* Sn2F3I (Cmcm): hybrid DFT (HSE06) (remark: doubtful: it includes the strain energy of another functional's geometry) ΔEf -1.9 eV atom⁻¹
* SrCaSb4 (P-1): DFT (r2SCAN) cell length a 6.460 Å, b lattice parameter 6.479 Å, c-axis lattice parameter 9.306 Å, density 5.472 g/cm³, average nearest-neighbour interatomic distance 3.049 Å, shortest bond length from Ca to its first coordination sphere 3.328 Å
* In2Al3GaAs4P2 (Cm), at 4 GPa: r2SCAN+D3(BJ) cell volume per atom 22 A^3/atom
* Cs2GaCl5 (I4mm): DFT (r2SCAN) cell volume per atom 35 A^3/atom